Simulation summary

At the r2SCAN meta-GGA level, RuV3O9 [C2/c] shows a largest spin moment on one atom of 0.880 μB.
According to vdW-DF-C09, La2CoSnO6 [P4/mmm] (remark: doubtful) has a largest spin moment on one atom of 0.539 μB.
According to HSE06 hybrid DFT, VFeP2S6 [C2] (+1% biaxial strain in the (001) plane) has a largest spin moment on one atom of 3.476 μB.
According to DFT (PBE), Hf3Co3Ni [R-3] has a largest spin moment on one atom of 0.290 μB.